Simulation summary

According to PBEsol+DMFT, D022 Pt3V (-1% uniaxial strain along [001]) has a maximum dynamically screened moment of a d shell in the paramagnetic state of 0.634 μ_B, a highest instantaneous on-site magnetic moment of the d electrons of 1.969 μ_B and a mass enhancement factor of 1.374.